compound & symmetry & case & theory & static permittivity entered in the AMSET transport calculation & polar phonon effective energy ħω_eff [meV] \\
\hline
Ag$_{2}$HgSiTe$_{4}$ & Pc & - & phonons at Γ and the response to a field (r²SCAN) & 14.3 & 10 \\
Cs$_{4}$Ga$_{12}$HgP$_{4}$Sb$_{6}$ & I$\bar{4}$2m & - & phonons at Γ and the response to a field (r²SCAN) & 18.8 & 19 \\
Y3Ag2AuTe6 & P31m & temperature: 900, bands: hse06, carriers: holes, doping: 19 & phonons at Γ and the response to a field (r²SCAN) & 17.8 & 17 \\
Sb$_{2}$Zn & P2$_{1}$/c & temperature: 600, bands: hse06, carriers: electrons, doping: 19 & phonons at Γ and the response to a field (r²SCAN+rVV10) & 14.9 & 17 \\
GaO$_{4}$Sb & I4$_{1}$md & temperature: 300, bands: hse06, carriers: electrons, doping: 19 & phonons at Γ and the response to a field (r²SCAN) & 11.9 & 72 \\
ScSbTe3 & R3m & temperature: 600, bands: hse06, carriers: holes, doping: 19 & phonons at Γ and the response to a field (r²SCAN+rVV10) & 44.0 & 16 \\
CaPb$_{4}$Se$_{5}$ & P4/nmm & - & phonons at Γ and the response to a field (r²SCAN+rVV10) & 87.3 & 19 \\
Ni$_{3}$O$_{8}$Zn$_{2}$ & C2/m & - & phonons at Γ and the response to a field (r²SCAN+U) & 13.5 & 47 \\
CaPb$_{2}$SnTe$_{4}$ & R$\bar{3}$m & temperature: 900, bands: hse06, carriers: electrons, doping: 19 & phonons at Γ and the response to a field (r²SCAN) & 163.4 & 16 \\
Ba$_{3}$Bi$_{3}$La & R3c & temperature: 900, bands: hse06, carriers: holes, doping: 19 & phonons at Γ and the response to a field (r²SCAN) & 25.5 & 13 \\
Cu$_{4}$O$_{5}$W & I$\bar{4}$ & temperature: 600, bands: hse06, carriers: holes, doping: 19 & phonons at Γ and the response to a field (r²SCAN+U) & 7.6 & 36 \\
AlCsSb$_{4}$ & Pnma & temperature: 600, bands: hse06, carriers: electrons, doping: 19 & phonons at Γ and the response to a field (r²SCAN+rVV10) & 11.3 & 13 \\
LuCuZnAs$_{2}$ & P3m1 & temperature: 900, bands: hse06, carriers: electrons, doping: 19 & phonons at Γ and the response to a field (r²SCAN) & 26.8 & 24 \\
AgAlGeSe$_{4}$ & I$\bar{4}$ & temperature: 600, bands: hse06, carriers: holes, doping: 19 & phonons at Γ and the response to a field (r²SCAN) & 9.4 & 27 \\
Bi$_{4}$CuIr$_{7}$Se$_{11}$Sn & R3 & temperature: 600, bands: hse06, carriers: electrons, doping: 19 & phonons at Γ and the response to a field (r²SCAN+rVV10) & 28.4 & 12 \\
ZnGeN2 & I-42d & temperature: 300, bands: hse06, carriers: holes, doping: 19 & phonons at Γ and the response to a field (r²SCAN) & 10.1 & 80 \\